Calculated properties

rev-vdW-DF2 gives the band of the Si-O stretch of OH bonded to Si (mixed with the bend of OH bonded to Si; motion of the slab's own bonds; 7 modes per cell) at the reacting site after the step O-MoOCl3* + NH3 → O-MoOCl2(NH2)* + HCl (earlier: MoOCl4 binds at O-H and loses Cl as HCl) on α-cristobalite SiO2(101) surface with 4.9 single silanol groups per nm² (computational cell 1.6 nm² in area) (remark: the product may have lower forms) an average bond length for the stretching mode of 1.643 Å.
r²SCAN+rVV10 predicts that the band of the symmetric Mo-O stretch of O bonded to Mo and Si (mixed with the Si-O stretch of O bonded to Mo and Si; one mode per cell) at the reacting site after the step O-H* + O-MoO2Cl* → (O)2MoO2* + HCl (earlier: MoO2Cl2 binds at O-H and loses Cl as HCl) on OH/H-terminated Si(100)-(2×1) (one of each per dimer, all OH on the same side of the dimer row) (computational cell 1.2 nm² in area) (remark: the product may have lower forms) has an average bond length for the stretching mode of 1.888 Å, a Cartesian IFC between the bonded atoms in the bond direction of 19.8 eV/Å² and a relative contribution of the named vibration to the band of 66 %.